Calculations on Al3 B5 N5 P3 (Cm, No. 8) with HSE06+D3(BJ) yield a computed Eg^dir of 2.892 eV and a harmonic mean of the directional hole effective masses of 0.468 m0.